Computed values

| Compound | Symmetry | System | Method | Remark | Result |
|---|---|---|---|---|---|
| Nb in place of one Co atom 1.9 Å below the Co/Si-terminated CoSi2(110) surface | - | Nb relaxes off the site | r²SCAN+rVV10 on rescaled rev-vdW-DF2 geometries | the same calculation in rev-vdW-DF2 missed its lab check on pure metals | ΔE for host + Nb(s) → host with Nb replacing one Co + Co(s, ferromagnetic) 1.33 eV |
| gaseous OsS | - | name: osmium monosulfide | G0W0@ωB97X-D3(BJ)//ωB97X-D3(BJ) | not checked against measurements | binding energy of the occupied level numbered 1 from the HOMO, degenerate sets counted once 8.0 eV; binding energy of the occupied level numbered 2 from the HOMO, degenerate sets counted once 8.7 eV; binding energy of the occupied level numbered 3 from the HOMO, degenerate sets counted once 9.9 eV; binding energy of the occupied level numbered 4 from the HOMO, degenerate sets counted once 10.2 eV; binding energy of the occupied level numbered 5 from the HOMO, degenerate sets counted once 11.2 eV; binding energy of the occupied level numbered 6 from the HOMO, degenerate sets counted once 11.7 eV |
| amorphous In-Zn oxide (In:Zn = 2:1) | - | O atom (bonded to 3 In and 1 Zn; 3.70 Å from the defect) at an O vacancy (charge +2; the missing O was bonded to 3 In and 1 Zn; nearest metals In at 2.0 Å, Zn at 2.4 Å, In at 2.5 Å, In at 2.6 Å and Zn at 3.2 Å) | r2SCAN | such values missed their lab check; a learned potential made the glass; the sign means little, as η is near 1 | C_Q (e²qQ/h) of ¹⁷O -1.90 MHz; EFG tensor asymmetry 0.96 |
| gaseous Fe(iPr-amd) | - | name: (N,N'-diisopropylacetamidinato)iron | G0W0@ωB97X-D3(BJ)//ωB97X-D3(BJ) | not checked against measurements; a ground state's spin is unsure | binding energy of the occupied level numbered 31 from the HOMO, degenerate sets counted once 15.3 eV; binding energy of the occupied level numbered 32 from the HOMO, degenerate sets counted once 15.5 eV; binding energy of the occupied level numbered 33 from the HOMO, degenerate sets counted once 16.1 eV; binding energy of the occupied level numbered 34 from the HOMO, degenerate sets counted once 16.3 eV; binding energy of the occupied level numbered 35 from the HOMO, degenerate sets counted once 16.8 eV; binding energy of the occupied level numbered 36 from the HOMO, degenerate sets counted once 17.4 eV |
| clean RuO₂(110) surface | - | ordered monolayer of the alcohol C4H10O (R-OH → RO* + H*, R = butyl, H* on a surface anion), 5.1 molecules per nm², 2 per cell | r²SCAN+rVV10 on rev-vdW-DF2 geometries | not checked against measurements; r2SCAN+rVV10's magnetism here may be an artefact | work function of the bare surface 5.61 eV |
| monoclinic HfO2 | P21/c | Ba on Hf's site next to F on O's site, on the O site with 3 Hf neighbours at a mean 2.08 Å, net spin 1 μB at charge -2 and 0 μB at charge -3 | DD-r²SCAN | it has rearranged away from the named sites; one charge is never the lowest (negative U); the host also self-traps holes; such values missed their lab check | photoluminescence linewidth at 0 K for recombination of a valence-band hole with the defect in charge state -3 0.49 eV |
| monoclinic HfO2(001) on amorphous SiO2 | - | O atom (bonded to 1 Si at 1.62 Å and 2 Hf at 2.08 to 2.48 Å; 2.8 Å from the defect's centre; 0.2 Å into the monoclinic HfO2 from the interface) at an O vacancy (charge 0; 0.6 Å into the amorphous SiO2 from the interface) in a stack | PBEsol ΔSCF on HSE06 geometries | atoms' shifts narrowly missed their lab check; one small model of the interface | E_B(O 1s) − mean E_B(O 1s, interior of defect-free monoclinic HfO₂) 0.37 eV; O 1s core-level shift in the initial-state approximation, referenced to the average over interior sites of defect-free m-HfO₂ -0.17 eV; O 1s core-level shift due to final-state effects, taking as reference the mean line inside the defect-free monoclinic HfO₂ layer 0.54 eV |
| gaseous Fe(C2Me2)(CO)4 | - | name: (2-butyne)tetracarbonyliron | ωB97M-V//ωB97X-D3(BJ) | - | Fe 3d character of the excess-electron orbital in the fragmented anion 51 %; C 2p character of the excess-electron orbital in the fragmented anion 26 %; O 2p character of the excess-electron orbital in the fragmented anion 17 %; r_rms of the excess-electron orbital (fragmented anion) 1.6 Å |